Simulation summary

Crystal, Symmetry, Theory, Remark, Alloy formation enthalpy from the P21/c parent compounds LaSe₂ and LaS₂ [meV atom⁻¹]
ordered LaSe₁.₇₅S₀.₂₅, P1, vdW-DF-cx, doubtful: it includes the strain energy of another functional's geometry, 0.013
ordered LaSe₀.₇₅S₁.₂₅, P1, hybrid DFT (HSE06), -, 12.62